Simulation summary

HSE06-D3//r2SCAN+rVV10 run on 3-hexyne adsorbed on α-cristobalite SiO2(101) with 2.4 OSiMe3 and 2.4 OH per nm², coverage 0.61 per nm², reacted: C7H13 (with CH3 from the surface, on Si) (remark: not checked against measurements; one of several forms of this termination; other products may be lower) finished: reactive adsorption energy relative to the gas-phase molecule (negative = exothermic) = -1.64 eV
r2SCAN-D4//ωB97X-D3(BJ) run on CH2FCH + F⁻ channel of DEA to gaseous CH2FCHF, parent molecule: 1,2-difluoroethyl radical (remark: not checked against measurements; a ground state's spin is unsure) finished: reaction threshold energy from thermochemistry at 0 K = 1.86 eV
optB88-vdW on rev-vdW-DF2 geometries run on bare α-Al2O3(0001), ordered monolayer of the alcohol C8H18O (R-OH → RO* + H*, R = octyl, H* on a surface anion), 5.11 molecules per nm², 1 per cell (remark: this kind of calculation missed its lab check; such changes were mostly too negative) finished: Φ_coated − Φ_uncoated (step in E_vac at zero band bending) = 1.18 eV
HISS run on beta-Si3N4, Re-on-Si substitution (Re_{Si}), net magnetization 1 μB (q = 0), 0 μB (q = -1) (remark: such values missed their lab check) finished: relaxation energy in charge state 0, from the equilibrium geometry of charge state -1 = 0.71 eV, electron–phonon coupling strength (Huang–Rhys factor) in charge state 0, from the geometry of charge state -1 = 15, ħΩ (charge 0, 0/-1 configuration coordinate) = 38 meV, relaxation energy in charge state -1, from the equilibrium geometry of charge state 0 = 0.71 eV, electron–phonon coupling strength (Huang–Rhys factor) in charge state -1, from the geometry of charge state 0 = 15, ħΩ (charge -1, 0/-1 configuration coordinate) = 39 meV
LC-ωPBE-D3(BJ)/SMD//B3LYP-D4 run on the aqueous cleavage of the Si-N bond of Si(OSiH3)2(OH)-NHSiH3 (a cluster model of silicon oxynitride) by water (helped by H3PO4), 3 further explicit waters, etchant at 1 mol/L, associative path (remark: this method missed its lab check; ωB97M-V's Si-N barriers are far below those from measured etch rates) finished: overall free-energy barrier ΔG‡ (25 °C, largest climb from the reactants or any earlier minimum) = 56.4 kJ/mol, log10 of the per-bond transition state theory rate in s⁻¹ at 25 °C in 1 M etchant = 2.9
HISS run on regular O site near the interface between amorphous InGaZnO4 and amorphous SiO2 on top of it, 4.3 Å into the amorphous InGaZnO4 from interface 2, total charge +1, reaction: O-H → H on another O, sought towards the channel's middle (remark: one path at one site in one model; the products have a lower arrangement; not checked against measurements) finished: reverse activation energy = 0.58 eV, ΔE = E_final − E_initial = -0.16 eV
DFT (r2SCAN) run on Pca2₁ HfO2 with 37.5% Ce on the cation sites, σ = 0, Hf20Ce12O64 SQS (one configuration), homogeneous P reversal through P4_2/nmc (remark: the same calculation in r2SCAN+rVV10 missed its lab check; the polar phase is strongly distorted; real films switch at far lower fields) finished: intrinsic coercive field from max. dE/dP along the path, forward switching = 3.6 MV/cm, intrinsic switching field from the maximum slope of the energy path, backward = 4.2 MV/cm
rev-vdW-DF2 run on aminated monoclinic HfO2(001), with 3.8 bridging NH2 and 3.8 bridging OH per nm², band of the symmetric N-H stretch of NH2 bonded to two Hf (4 modes per cell), 1.1 nm² cell finished: ⟨d⟩ of the stretching bonds = 1.023 Å
rev-vdW-DF2 run on MoO2Cl2 on θ-TaN(0001) with a full NH layer in place of the next N layer, undissociated, 1.12 molecules/nm² (remark: not checked against measurements; an idealized termination) finished: E_ads (negative for stable adsorption) = -0.75 eV
RPBE//r2SCAN+rVV10 run on InF3 surface with (01-12) orientation, reaction In(HCOO)2* + F* → In vacancy + InF(HCOO)2(g) at a top In atom (originally bonded to 6 F), 1.17 nm² surface cell (remark: not checked against measurements; a state may be metastable) finished: etch product desorption energy = 2.53 eV
LAK run on Lu3Pd4 (R-3), crystal structure from r2SCAN finished: areal ballistic conductance for transport normal to the (0001) plane = 0.320 ×10¹⁵ S/m², areal ballistic conductance for transport normal to the (10-10) plane = 0.339 ×10¹⁵ S/m², areal ballistic conductance for transport normal to the (11-20) plane = 0.343 ×10¹⁵ S/m², areal ballistic conductance for transport normal to the (10-11) plane = 0.328 ×10¹⁵ S/m²
PBEsol on HSE06 geometries run on diamond cubic Si, Mn–B complex (Mn_{i}–B_{Si}), charge 0, spin 2, about Cs symmetry, nucleus: Si with 4 Si at 2.35 to 2.47 Å and 1 Mn at 2.41 Å, 2.41 Å from the atom with the most spin finished: integrated spin magnetization in the atom's Voronoi volume = 0.100 electrons
scalar-relativistic LDA run on isolated neutral Se–Pt atom pair, lowest-energy state found, with respect to the isolated atoms (remark: not checked against measurements) finished: two-body interaction energy at 0.8 Å separation = 548.5 eV, two-body interaction energy at 0.9 Å separation = 336.5 eV, two-body interaction energy at 1 Å separation = 207.8 eV
DFT (LDA) run on Ba3Ti2O7 (Ruddlesden-Popper), stress-free, space group Fmm2, the ideal Ruddlesden-Popper cell's axes a ≤ b, single domain at 0 K and fixed strain (remark: the same calculation in r2SCAN+rVV10 missed its lab check; functionals disagree over twofold along one direction; functionals disagree on how polar it is; the cell is polar, so this may be a frozen ferroelectric's response) finished: smallest principal value of the zero-frequency dielectric tensor = 27.4, middle eigenvalue of the static dielectric tensor = 196, ε_static (largest eigenvalue) = 311
PBEsol on r2SCAN geometries run on HfN (Fm-3m), vacancy-mediated migration of Li, substituting for Hf, as a complex with a vacant Hf site (remark: the same calculation in r2SCAN missed its lab check) finished: E_a for diffusion at constant c_v = 3.76 eV
r2SCAN+rVV10//rev-vdW-DF2 run on beta-PdCl2 (R-3) (remark: not checked against measurements; counts from a falsely ferromagnetic state of an element; has imaginary modes) finished: Gibbs free energy of formation at 200 °C from solid Pd and Cl2 gas at 1 bar (harmonic approximation) = -0.429 eV/atom, Gibbs free energy of formation at 300 °C from solid Pd and Cl2 gas at 1 bar (harmonic approximation) = -0.375 eV/atom, Gibbs free energy of formation at 400 °C from solid Pd and Cl2 gas at 1 bar (harmonic approximation) = -0.321 eV/atom
PBEsol on HSE06 geometries run on Si3N4 on the polar faces of GaN, N vacancy (charge -1; 3.7 Å into the amorphous Si3N4 from the interface at the Ga face (0001) of GaN; nearest its centre are Si at 0.8 Å, Si at 1.9 Å and Si at 2.1 Å) in a stack (remark: atoms' shifts narrowly missed their lab check; one small model of the interface; includes a wider rearrangement of the stack; atoms move off their sites) finished: defect-induced initial-state N 1s core-level shift for one atom 2.7 Å from the defect center = -0.84 eV, defect-induced initial-state Si 2p core-level shift for one atom 2.8 Å from the defect center = -0.84 eV, defect-induced initial-state N 1s core-level shift for one atom 2.8 Å from the defect center = -0.55 eV, initial-state N 1s core-electron binding energy shift (ΔCEBE) induced by the defect on one atom lying 3.0 Å from its centre, the lower in value of 2 classes at that radius = -0.48 eV, initial-state ΔBE(N 1s) due to the defect (single atom, higher ΔBE of 2 site types 3.0 Å from defect center) = -0.11 eV, initial-state Si 2p core-electron binding energy shift (ΔCEBE) induced by the defect on one atom lying 3.3 Å from its centre, the lower in value of 2 classes at that radius = -0.72 eV
ωB97X-D3(BJ) run on gaseous PCl2(OiPr)⁻, doublet, anion of: dichloro(isopropoxy)phosphine finished: Hirshfeld partial charge on phosphorus = 0.13 e, lowest net atomic charge on Cl from Hirshfeld population analysis = -0.48 e, maximum Hirshfeld partial charge among the Cl atoms = -0.43 e, sum of Hirshfeld atomic charges over the isopropoxido ligand = -0.22 e, Hirshfeld ρ_s(P) = 0.75, spin population (Hirshfeld) of each chlorine atom = 0.07
HSE06 on r2SCAN geometries run on amorphous indium gallium zinc oxide with an atomic ratio of In:Ga:Zn = 2:1:1, In atom (neighbours O at 2.12, 2.16, 2.20 and 2.27 Å; nearest metal Ga at 3.18 Å; 2.02 Å from the defect) with the most spin in its sphere at an O vacancy (charge +1; the missing O was bonded to 2 In and 1 Ga; nearest metals In at 2.0 Å, In at 2.1 Å, Ga at 2.8 Å, Zn at 3.7 Å and Ga at 3.8 Å) (remark: a learned potential made the glass; this form is never the stable one in HSE06) finished: atomic s spin population ρ_s in the PAW sphere = 0.152 electrons, α minus β p-electron population in the atom's PAW sphere = 0.088 electrons, d component of the site-projected spin magnetisation (PAW sphere) = 0.003 electrons
RPBE//rev-vdW-DF2 run on the reaction Al(CH3)3* → Al(CH3)2* + CH3* on Al-terminated θ-CuAl2(001) precovered with 2.2 acac per nm², 1.83 nm² cell, acac: acetylacetonate (remark: the layer has a lower arrangement that the search missed; the layer rearranges into a higher form than its reference, and a lower one may exist; the barrier may be too low, as DFT didn't follow the whole path; getting through the layer probably has a higher barrier; it binds differently on the clean surface; the clean surface's cell may differ in width) finished: transition-state energy relative to that on the clean surface, both referenced to the gas phase = 1.76 eV
ωB97M-V//ωB97X-D3(BJ) run on reaction C2F3Br(g) + e⁻ → CFBr⁻(g) + CF2(g), parent molecule: bromotrifluoroethylene (remark: not checked against measurements) finished: reaction threshold energy from thermochemistry at 0 K = 2.24 eV
r2SCAN+rVV10 run on SiH2I2 on clean amorphous InGaZnO4, undissociated, 0.86 molecules/nm² (remark: one small patch, and a learned potential made the glass; at best metastable, as a reacted form is lower in r2SCAN+rVV10) finished: Bader charge on the adsorbate (net, positive for electron loss) = 0.40 e, shift in the local vacuum level above the surface upon adsorption = -0.27 eV
PBE0-D3(BJ)/SMD//B3LYP-D4 run on Ge–Si bond scission in aqueous GeH2(SiH3)-SiH3, a molecular model of SiGe, by H2O with the aid of HF, reactants plus 3 explicit H2O, etchant conc. 1 M, direct non-adduct route (remark: this method missed its lab check) finished: Gibbs free energy of association of the separated reactants into the reactant complex at 25 °C = 29.1 kJ/mol, Gibbs energy of the transition state relative to the separated reactants (Si-F forms, Ge-O forms, Ge-Si breaks and H transfer, 25 °C) = 185.0 kJ/mol, Gibbs free energy of the product complex relative to the separated reactants at 25 °C = 44.3 kJ/mol
r2SCAN+rVV10//rev-vdW-DF2 run on SiN(CH3)2* → N(CH3)2* + Si* on the (10-12) face of NbSi2 terminated by Si (remark: not checked against measurements) finished: energy change of the surface reaction, each species adsorbed on its own = -0.18 eV